According to MS0, La₂AsTe [P4/mmm] has a calculated band gap of 0.00 eV.